Within MACE-MPA-0 (machine-learned potential), the (111) surface plane of CaF2-type CoSi2 (12.4 Å thick) is found to have a surface energy of 1.51 J/m2.
Within GGA-PBEsol, the (001) surface of Mg3Ru2 (P4132) (6.9 Å film) is found to have a surface energy of 1.55 J/m2.
The (010) surface plane of Ti2CoCu (P21/m) (6.0 Å thick) was studied in r²SCAN (remark: doubtful: it includes the strain energy of another functional's geometry), where its surface energy equals 1.75 J/m2.
Within r²SCAN, the (110) surface plane of ZrHfN2 (P4/mmm) (4.5 Å thick) is found to have a surface energy of 1.64 J/m2.
The (11-20) surface plane of CoAgCu (P3m1) (5.3 Å thick) was studied in r²SCAN (remark: not the ground state; doubtful: it includes the strain energy of another functional's geometry), where its surface energy equals 1.36 J/m2.
Within GGA-PBEsol, the (110) surface plane of CsCl-type RhIn (Pm-3m) (6.8 Å thick) is found to have a surface energy of 1.31 J/m2.
Within PET-MAD-S 1.6 (machine-learned potential), the (010) surface plane of InGa3As4 (Cm) (10.4 Å thick) is found to have a surface energy of 0.54 J/m2.
Within RPBE+D3, the (10-10) surface plane of In3Al3P3Sb2As (P31m) (12.6 Å thick) (remark: doubtful: it includes the strain energy of another functional's geometry) is found to have a surface energy of 0.34 J/m2.
The (010) surface of Sb4SeTe5 (Cm) (6.3 Å film) was studied in GGA-PBEsol, where its surface energy equals 0.42 J/m2.
The (110) surface of WMoN (I41md) (6.0 Å film) was studied in GGA-PBE, where its surface energy equals 2.73 J/m2.
Within r²SCAN, the (11-20) surface of GaAlNAs (P3m1) (5.4 Å film) (remark: doubtful: it includes the strain energy of another functional's geometry) is found to have a surface energy of 0.49 J/m2.
The (100) surface plane of TaWN2 (Pmn21) (7.6 Å thick) was studied in WC (remark: doubtful: it includes the strain energy of another functional's geometry), where its surface energy equals 1.75 J/m2.
The (010) surface of WMoGe2Si2 (Cmmm) (8.1 Å film) was studied in GGA-PBE, where its surface energy equals 1.63 J/m2.
The (100) surface of HfZrO4 (Pmmn) (3.5 Å film) was studied in DFT-LDA, where its surface energy equals 1.21 J/m2.
The (110) surface plane of MoSi2-type Ti2Zn (8.5 Å thick) was studied in MACE-MPA-0 (machine-learned potential), where its surface energy equals 1.56 J/m2.
The (110) surface plane of HfOs (Pm-3m) (4.6 Å thick) was studied in GGA-PBEsol, where its surface energy equals 2.59 J/m2.
Within PET-OMat-S (machine-learned potential), the (11-20) surface plane of NiAs-type LaI (4.0 Å thick) is found to have a surface energy of 0.49 J/m2.
Within MACE-MPA-0 (machine-learned potential), the (110) surface plane of MoGeSi (I4mm) (9.3 Å thick) is found to have a surface energy of 1.55 J/m2.
Within GGA-PBE, the (11-20) surface plane of θ-TaN (7.3 Å thick) (remark: doubtful: it includes the strain energy of another functional's geometry) is found to have a surface energy of 3.13 J/m2.
Within GGA-PBE, the (11-20) surface of Al3Sb2As (P3m1) (8.6 Å film) is found to have a surface energy of 0.52 J/m2.
Within EAM (force field), the (110) surface plane of TaTi (Pm-3m) (9.3 Å thick) is found to have a surface energy of 1.67 J/m2.
The (100) surface plane of W4BO (I-4m2) (6.5 Å thick) was studied in PET-OMat-S (machine-learned potential), where its surface energy equals 1.50 J/m2.
Experiment gives Fe (Im-3m) a mean surface energy of 2.1 J/m² (generally measured just below the melting point). Within GGA-PBE, the (111) surface plane of Fe (Fm-3m) (13.8 Å thick) (remark: doubtful: it includes the strain energy of another functional's geometry) is found to have a surface energy of 2.73 J/m2.
The (010) surface plane of HfTiSi2 (P21/m) (7.4 Å thick) was studied in PET-MAD-S 1.6 (machine-learned potential), where its surface energy equals 2.03 J/m2.
The (010) surface plane of TaNbAsP (Imm2) (3.4 Å thick) was studied in GGA-PBEsol, where its surface energy equals 2.12 J/m2.
The (010) surface plane of MnP-type PtGe (Pnma) (9.2 Å thick) was studied in GGA-PBE (remark: doubtful: it includes the strain energy of another functional's geometry), where its surface energy equals 1.14 J/m2.
Measurements on Fe2O3 (haematite, R-3c) find a mean surface energy of 1.357 J/m² (surface free energy in vacuo). The (0001) surface of Fe2O3 (R-3c) (8.8 Å film) was studied in rigid-ion Morse (force field), where its surface energy equals 3.66 J/m2.
The (11-20) surface of Ga2AlN3 (P3m1) (4.7 Å film) was studied in GGA-PBEsol, where its surface energy equals 2.17 J/m2.
The (110) surface plane of TiNbRu2 (P4/mmm) (8.7 Å thick) was studied in PET-OMat-S (machine-learned potential), where its surface energy equals 2.26 J/m2.
The (11-20) surface plane of VSiC2 (P3m1) (6.3 Å thick) was studied in PET-OMat-S (machine-learned potential), where its surface energy equals 2.16 J/m2.
The (001) surface plane of anatase HfO2 (5.3 Å thick) was studied in GGA-PBE, where its surface energy equals 1.22 J/m2.
The (100) surface of W2MoSi6 (Fmmm) (4.6 Å film) was studied in SevenNet-0 (machine-learned potential), where its surface energy equals 1.37 J/m2.